RPBE//rev-vdW-DF2 gives atomic Cl adsorbed on Si-terminated CoSi2(111) precovered with 9.9 Cl per nm² (1.12 nm² cell) (remark: the same calculation in rev-vdW-DF2 missed its lab check on clean surfaces; the surface itself rearranges; the layer rearranges into a lower form than its reference; the layer has a lower arrangement that the search missed; may include a further rebuilding of the surface) an adsorbate binding energy (negative = attractive) of -1.76 eV.

RPBE//rev-vdW-DF2 predicts that I adatom on Rh(111) precovered with 7.0 Cl atoms per nm² (1.01 nm² cell) (remark: the same calculation in rev-vdW-DF2 missed its lab check on clean surfaces) has an adsorbate binding energy (negative = attractive) of -1.31 eV and a weakening of adsorption relative to the clean surface (positive if weaker) of 1.33 eV.

r²SCAN+rVV10 predicts that MoCl5 adsorbed on hydroxylated monoclinic HfO2(001), with 7.6 bridging OH per nm² (coverage 0.95 per nm², intact) (remark: not checked against measurements; at best metastable, as a reacted form is lower in r2SCAN+rVV10) has an electronic adsorption energy ΔE_ads, exothermic negative of -2.14 eV.

RPBE//rev-vdW-DF2 gives O2 on Ru(10-15) with preadsorbed ethylbenzene (1.8 molecules/nm²) (1.69 nm² cell, PhEt: ethylbenzene) (remark: the same calculation in rev-vdW-DF2 missed its lab check on clean surfaces; an adsorbed state may be short-lived; only a state on top of the layer, and a chemisorbed one may have been missed; it may split as it lands) an adsorbate binding energy (negative = attractive) of -0.08 eV.

RPBE-D3//r²SCAN+rVV10 gives B2H6 on fluorinated anatase TiO2(101) (5.2 terminal and 5.2 bridging F per nm²) (coverage 0.86 per nm², intact) (remark: not checked against measurements) an electronic adsorption energy ΔE_ads, exothermic negative of -0.23 eV.

RPBE-D3//r²SCAN+rVV10 gives N2/GaN(0001) with OH and H2O on the top-layer Ga atoms in a 3:1 ratio (coverage 0.95 per nm², intact) (remark: not checked against measurements; the slab has an unscreened polarization field; the surface is metastable, as it has a lower form) an electronic adsorption energy ΔE_ads, exothermic negative of -0.12 eV.

optB88-vdW//rev-vdW-DF2 gives adsorbed atomic I on Si-terminated, (112)-oriented tetragonal MoSi2 predosed with F to a coverage of 14.5 × 10¹⁴ atoms/cm² (1.24 nm² cell) (remark: the same calculation in rev-vdW-DF2 missed its lab check on clean surfaces; the surface itself rearranges; the layer rearranges into a higher form than its reference, and a lower one may exist; the layer has a lower arrangement that the search missed; may include a further rebuilding of the surface) an adsorbate binding energy (negative = attractive) of -1.98 eV and a weakening of adsorption relative to the clean surface (positive if weaker) of 0.75 eV.

rev-vdW-DF2 gives Si2H6 on Cp-precovered Mo(110) (2.3 Cp/nm²) (1.75 nm² cell) (remark: this method missed its lab check on clean surfaces; an adsorbed state may be short-lived; it may split as it lands) an adsorbate binding energy (negative = attractive) of -0.40 eV.

rev-vdW-DF2 predicts that Si2H6 adsorbed on Ir(211) with an F precoverage of 12.8 nm⁻² (1.09 nm² cell) (remark: this method missed its lab check on clean surfaces; the layer rearranges into a higher form than its reference, and a lower one may exist; a pose with a barely broken bond is lower; an adsorbed state may be short-lived; it may split as it lands) has an adsorbate binding energy (negative = attractive) of -1.08 eV.

optB88-vdW//rev-vdW-DF2 predicts that Al(Me-amd)(C2H5)2 adsorbed on Al-terminated NiAl(100) (Me-amd: N,N'-dimethylacetamidinate) (remark: the same calculation in rev-vdW-DF2 missed its lab check; a bond is so stretched that an adsorbate may be little more than its pieces) has an adsorbate binding energy (negative = attractive) of -3.31 eV and a formation energy taking Al(s), CH4(g), NH3(g) and H2(g) as the reference states of 2.50 eV.

ωB97M-V//r²SCAN+rVV10 gives H2 on 1 ML Cl-capped Si(111) (one Cl atop each top Si) (coverage 0.87 per nm², intact) (remark: not checked against measurements) an electronic adsorption energy ΔE_ads, exothermic negative of -0.05 eV.

optB88-vdW//rev-vdW-DF2 gives Al(Me-amd)(CH3)2 on RuAl(110) terminated by both Al and Ru (Me-amd: N,N'-dimethylacetamidinate) (remark: the same calculation in rev-vdW-DF2 missed its lab check; some starts fell apart, so it may be short-lived) an adsorbate binding energy (negative = attractive) of -2.05 eV and a formation energy taking Al(s), CH4(g), NH3(g) and H2(g) as the reference states of 2.24 eV.

rev-vdW-DF2 gives SiH2Cl2 adsorbed on Si-terminated Mo3Si(110) precovered with 14.8 F per nm² (1.35 nm² cell) (remark: this method missed its lab check on clean surfaces; the surface itself rearranges; the layer rearranges into a lower form than its reference; it may split as it lands; may include a further rebuilding of the surface) an adsorbate binding energy (negative = attractive) of -0.32 eV.

ωB97M-V//r²SCAN+rVV10 predicts that W(CO)6 on an unpassivated Si0.5Ge0.5(100) film surface, buckled dimers, primitive (2×2) reconstruction (coverage 0.82 per nm², intact) (remark: the same calculation in r2SCAN+rVV10 missed its lab check; one random arrangement of the alloy) has an electronic adsorption energy ΔE_ads, exothermic negative of -0.63 eV.